InAsSe in Pbam by r2SCAN+rVV10 -> net magnetic moment μ 0.0 μ_B/atom
IrZr$_{2}$ in Fd-3m by r²SCAN -> net magnetic moment μ 0.0 μ_B/atom